According to r²SCAN+U, NaCaNpCl6 (P-31c) has a magnetic moment of 0.4 μB per atom.

According to r²SCAN, V4Fe3Ru2 (P-3m1) has a log moment slope with log volume of 2.47 and a hydrostatic bulk modulus of 198 GPa.

At the HSE level, Cr4 K8 N2 O24 U1 (P-1, No. 2) shows a calculated least direct gap of 4.24 eV, a calculated band gap with spin-orbit coupling of 4.11 eV and a calculated least direct gap with spin-orbit coupling of 4.14 eV.

According to r²SCAN, Ba3CaTa2O9 (P-3m1) has an electron mass (in the ab plane) of 0.80 m_e and an electron mass (along c) of 1.1 m_e.

At the r²SCAN+rVV10 level, Ba3 Sb2 Sn2 (C2/m, No. 12) shows an elastic constant (C46) of -5.7 GPa.

At the r²SCAN level, Ba8AgSn2 (C2/m) shows a volume of 46 Å³ per atom.

According to r²SCAN, Ag1 Ir3 Y4 (R-3m, No. 166) has a resistivity times mean free path along worst axis of 15.2 ×10⁻¹⁶ Ω m².

According to r²SCAN, MgZr3Zn2 (P4/mmm) has a reflectance (450 nm) of 60 %, a reflectance (550 nm) of 60 %, a reflectance (633 nm) of 58 % and a reflectance (650 nm) of 57 %.

According to r²SCAN, Mo1 Zn13 (C2/m, No. 12) has a mean Bader basin volume (Mo) of 16.1 Å³ and a mean Bader basin volume (Zn) of 14.9 Å³.

At the r²SCAN+rVV10 level, C5H13Cl3N2Zn (P2_1, No. 4) shows a formation energy of -0.4 eV per atom.

At the r²SCAN level, C1 Ga1 La1 Y2 (P4/mmm, No. 123) shows an interband ε2 (3 eV) of 9.9 and an interband ε2 (5 eV) of 7.8.

At the r²SCAN level, Hf2ZrIrAu2Al3 (Amm2) shows a states at Fermi level with spin-orbit coupling of 0.45 per eV per atom.